{"formula": "cubic Ni2SnS4", "sg": "Fd-3m", "xc": "r²SCAN+rVV10", "density of states N(E) averaged over approximately EF ± 0.4 eV [states/eV per atom]": 0.737}
{"formula": "trigonal Hf2VCN2", "sg": "P3m1", "case": "(11-20) surface plane, 6.3 Å slab", "xc": "hybrid DFT (HSE06)", "calculated band gap Eg [eV]": 0.0}
{"formula": "monoclinic Ir2Co", "sg": "C2/m", "case": "(100) surface plane, 4.7 Å slab", "xc": "SOGGA", "remark": "doubtful", "workfunction [eV]": 5.2}
{"formula": "cubic NaLuRuH6", "sg": "F-43m", "case": "Hf substitutional on Lu (HfLu), 1 out of 4", "xc": "DFT (LDA)", "calculated largest spacing between adjacent energy levels near the Fermi level [eV]": 2.390, "calculated ε(lowest unoccupied) − ε(highest occupied) [eV]": 0.000}
{"formula": "mitrofanovite Pt3Te4", "sg": "R-3m", "case": "Ir substituting for Pt (next to 3 Pt and 3 Te), 8.33% Ir", "xc": "DFT (r2SCAN)", "remark": "doubtful", "cell length c [Å]": 36.96}
{"formula": "orthorhombic Pd2S3", "sg": "Pmmn", "case": "neutral H at an interstitial site (H_i), supercell size: 30 atoms", "xc": "r²SCAN+D3(BJ)", "calculated largest spacing between adjacent energy levels near the Fermi level [eV]": 0.273, "calculated ε(lowest unoccupied) − ε(highest occupied) [eV]": 0.000}
{"formula": "ZrB2", "sg": "P-3m1", "case": "Sc substituting for Zr, 1 in 18", "xc": "PET-MAD-S 1.6 (machine-learned potential)", "energy of substitution [eV]": 0.3}
{"formula": "orthorhombic In3GaP3Sb", "sg": "Amm2", "xc": "hybrid DFT (HSE06)", "modulus of rigidity (Hill average) [GPa]": 35.13, "modulus of elasticity (Hill average) [GPa]": 89.25, "Poisson's ratio νH in the Hill approximation": 0.270, "empirically predicted hardness HV [GPa]": 5.305, "polycrystalline longitudinal elastic wave velocity vl [km s⁻¹]": 4.753, "aggregate shear-wave velocity VS [km s⁻¹]": 2.667}